First-principles data

Q: What does mBEEF give for Cs₂ScInTe₄ (space group C2)?
A: The CBM effective mass is 0.76 m_e.

Task: estimate the HSE06 result for rubidium tantalate (RbTaO₃) (space group R3̄) (remark: without LO-TO splitting).
Answer: ω_max(Γ) 795 cm^-1